When rhombohedral CsInS2 (R-3m) is calculated with PBEsol, the C33 is 90.68 GPa, the C44 is 23.12 GPa, the Hill-averaged Poisson ratio is 0.296, the polycrystalline longitudinal sound velocity is 3.930 km s⁻¹, the polycrystalline transverse sound velocity is 2.114 km s⁻¹ and the elastic-constant Debye temperature T_D is 236.3 K.
When rhombohedral Mg2Zn3Al (R-3m) is calculated with PBEsol, the C33 is 105.7 GPa, the C44 is 21.04 GPa, the Hill-averaged Poisson ratio is 0.350, the polycrystalline longitudinal sound velocity is 4.659 km s⁻¹, the polycrystalline transverse sound velocity is 2.239 km s⁻¹ and the elastic-constant Debye temperature T_D is 293.7 K.
We ran PBEsol on hexagonal RbZnAs (P-6m2) and found that its C33 is 48.41 GPa, its C44 is 13.70 GPa, its Hill-averaged Poisson ratio is 0.226, its polycrystalline longitudinal sound velocity is 3.795 km s⁻¹, its polycrystalline transverse sound velocity is 2.258 km s⁻¹ and its elastic-constant Debye temperature T_D is 246.1 K.
We ran vdW-DF2 on tetragonal Ca2AsCl (P4/mmm) and found that its C33 is 123.9 GPa, its C44 is 23.65 GPa, its Hill-averaged Poisson ratio is 0.215, its polycrystalline longitudinal sound velocity is 5.223 km s⁻¹, its polycrystalline transverse sound velocity is 3.147 km s⁻¹ and its elastic-constant Debye temperature T_D is 343.8 K.
When rhombohedral Hf2TaZr3N6 (R32) is calculated with PBEsol, the C33 is 560.2 GPa, the C44 is 127.8 GPa, the Hill-averaged Poisson ratio is 0.257, the polycrystalline longitudinal sound velocity is 6.804 km s⁻¹, the polycrystalline transverse sound velocity is 3.889 km s⁻¹ and the elastic-constant Debye temperature T_D is 571.8 K.
We ran HSE06 on trigonal NaSrLaBr6 (P3) and found that its C33 is 45.08 GPa, its C44 is 18.97 GPa, its Hill-averaged Poisson ratio is 0.304, its polycrystalline longitudinal sound velocity is 3.303 km s⁻¹, its polycrystalline transverse sound velocity is 1.753 km s⁻¹ and its elastic-constant Debye temperature T_D is 188.7 K.
We ran PBEsol on tetragonal Hf2RhNiCu2Al2 (P-4m2) and found that its C33 is 207.2 GPa, its C44 is 21.59 GPa, its Hill-averaged Poisson ratio is 0.413, its polycrystalline longitudinal sound velocity is 4.558 km s⁻¹, its polycrystalline transverse sound velocity is 1.753 km s⁻¹ and its elastic-constant Debye temperature T_D is 242.8 K.
When tetragonal Ca3In2Al (P4/mmm) is calculated with PBEsol, the C33 is 50.92 GPa, the C44 is 44.10 GPa, the ħω_p (directional average) is 5.759 eV, the in-plane Drude plasma frequency is 5.814 eV, the ħω_p,c is 5.647 eV and the (ρλ)_avg over directions is 12.82 10⁻¹⁶ Ω m².
When CaInGeH (P3m1) is calculated with PBEsol, the C33 is 56.26 GPa, the C44 is 29.97 GPa, the Hill-averaged Poisson ratio is 0.226, the polycrystalline longitudinal sound velocity is 4.299 km s⁻¹, the polycrystalline transverse sound velocity is 2.557 km s⁻¹ and the elastic-constant Debye temperature T_D is 312.7 K.
When rhombohedral ThOsH6 (R-3m) is calculated with PBEsol0, the C33 is 169.1 GPa, the C44 is 58.09 GPa, the Hill-averaged Poisson ratio is 0.249, the polycrystalline longitudinal sound velocity is 4.447 km s⁻¹, the polycrystalline transverse sound velocity is 2.571 km s⁻¹ and the elastic-constant Debye temperature T_D is 419.3 K.
We ran HSE06 on trigonal CaNi2AgZn2 (P-3m1) and found that its C33 is 66.11 GPa, its C44 is 26.73 GPa, its Hill-averaged Poisson ratio is 0.326, its polycrystalline longitudinal sound velocity is 4.005 km s⁻¹, its polycrystalline transverse sound velocity is 2.035 km s⁻¹ and its elastic-constant Debye temperature T_D is 264.1 K.
When GaB4P5 (R3m) is calculated with PBEsol, the C33 is 330.6 GPa, the C44 is 72.75 GPa, the Hill-averaged Poisson ratio is 0.234, the Vickers hardness (empirical model) is 13.37 GPa, the polycrystalline longitudinal sound velocity is 8.628 km s⁻¹ and the polycrystalline transverse sound velocity is 5.083 km s⁻¹.
We ran HSE12s on tetragonal SrMoIr (P4/nmm) and found that its C33 is 64.88 GPa, its C44 is 29.54 GPa, its Hill-averaged Poisson ratio is 0.317, its polycrystalline longitudinal sound velocity is 3.704 km s⁻¹, its polycrystalline transverse sound velocity is 1.916 km s⁻¹ and its elastic-constant Debye temperature T_D is 221.4 K.
We ran PBEsol on Nb4AuSiC2 (P-6m2) and found that its C33 is 311.6 GPa, its C44 is 108.7 GPa, its Hill-averaged Poisson ratio is 0.324, its polycrystalline longitudinal sound velocity is 6.038 km s⁻¹, its polycrystalline transverse sound velocity is 3.083 km s⁻¹ and its elastic-constant Debye temperature T_D is 424.9 K.
We ran r²SCAN on hexagonal Zr5Zn (P-62m) and found that its C33 is 166.6 GPa, its C44 is 42.09 GPa, its Hill-averaged Poisson ratio is 0.293, its polycrystalline longitudinal sound velocity is 4.801 km s⁻¹, its polycrystalline transverse sound velocity is 2.598 km s⁻¹ and its elastic-constant Debye temperature T_D is 308.9 K.
When tetragonal CaZr2Pd2 (I4/mmm) is calculated with PBEsol, the C33 is 108.7 GPa, the C44 is 25.33 GPa, the ħω_p (directional average) is 2.894 eV, the in-plane Drude plasma frequency is 2.950 eV, the ħω_p,c is 2.778 eV and the (ρλ)_avg over directions is 24.03 10⁻¹⁶ Ω m².
When trigonal NbW2Mo2C5 (P3m1) is calculated with PBEsol, the C33 is 886.2 GPa, the C44 is 237.8 GPa, the Hill-averaged Poisson ratio is 0.236, the polycrystalline longitudinal sound velocity is 7.725 km s⁻¹, the polycrystalline transverse sound velocity is 4.539 km s⁻¹ and the elastic-constant Debye temperature T_D is 685.6 K.
We ran LDA on hexagonal KGaO2 (potassium metagallate) (P6_3/mmc) and found that its C33 is 261.8 GPa, its C44 is 56.66 GPa, its Hill-averaged Poisson ratio is 0.281, its polycrystalline longitudinal sound velocity is 6.659 km s⁻¹, its polycrystalline transverse sound velocity is 3.676 km s⁻¹ and its elastic-constant Debye temperature T_D is 539.6 K.
When SnNi3Ge2 (P6/mmm) is calculated with PBEsol, the C33 is 250.6 GPa, the C44 is 59.17 GPa, the Hill-averaged Poisson ratio is 0.312, the polycrystalline longitudinal sound velocity is 5.259 km s⁻¹, the polycrystalline transverse sound velocity is 2.751 km s⁻¹ and the elastic-constant Debye temperature T_D is 374.8 K.
When Sc5Al2N7 (R-3m) is calculated with PBEsol, the C33 is 477.0 GPa, the C44 is 148.2 GPa, the Hill-averaged Poisson ratio is 0.214, the polycrystalline longitudinal sound velocity is 10.01 km s⁻¹, the polycrystalline transverse sound velocity is 6.038 km s⁻¹ and the elastic-constant Debye temperature T_D is 912.4 K.
When CaSc2AlO (P4/mmm) is calculated with HSE06, the C33 is 166.5 GPa, the C44 is 66.62 GPa, the Hill-averaged Poisson ratio is 0.214, the polycrystalline longitudinal sound velocity is 7.340 km s⁻¹, the polycrystalline transverse sound velocity is 4.427 km s⁻¹ and the elastic-constant Debye temperature T_D is 553.0 K.
When Au2Cu3 (R-3m) is calculated with PBEsol, the C33 is 265.4 GPa, the C44 is 33.84 GPa, the ħω_p (directional average) is 6.597 eV, the in-plane Drude plasma frequency is 6.596 eV, the ħω_p,c is 6.598 eV and the (ρλ)_avg over directions is 10.38 10⁻¹⁶ Ω m².
We ran PBEsol on hexagonal TiW3CN3 (P-6m2) and found that its C33 is 899.0 GPa, its C44 is 254.3 GPa, its Hill-averaged Poisson ratio is 0.219, its polycrystalline longitudinal sound velocity is 7.341 km s⁻¹, its polycrystalline transverse sound velocity is 4.402 km s⁻¹ and its elastic-constant Debye temperature T_D is 675.0 K.
When tetragonal NbW2Pt3 (P4/mmm) is calculated with PBEsol, the C33 is 470.4 GPa, the C44 is 190.1 GPa, the ħω_p (directional average) is 6.069 eV, the in-plane Drude plasma frequency is 6.472 eV, the (ρλ)_avg over directions is 8.339 10⁻¹⁶ Ω m² and the product of resistivity and electron mean free path in the ab plane is 7.323 10⁻¹⁶ Ω m².